First-principles data

trigonal HgZn7S6Se2 (space group P3m1) by r2SCAN-L → volume per atom 21.2 Å³ per atom
monoclinic SnGe2Se3 (space group P21/m) by DFT-LDA (remark: doubtful: it includes the strain energy of another functional's geometry) → formation enthalpy -0.25 eV/atom